Crystal & Case & Functional & Remark & Mean initial-state C 1s binding-energy shift (relative to the mean line inside the 4H-SiC) [eV] & Lowest initial-state C 1s binding-energy shift (relative to the mean line inside the 4H-SiC) [eV] & Highest initial-state C 1s binding-energy shift (relative to the mean line inside the 4H-SiC) [eV] \\
\hline
nitrided 4H-SiC/SiO2 stack with (0001) and (000-1) interfaces & model's 2 C atoms bonded to three Si and one H in the 4H-SiC in a stack & PBEsol on HSE06 geometries & atoms' shifts narrowly missed their lab check; one small model of the interface & 0.36 & 0.14 & 0.58 \\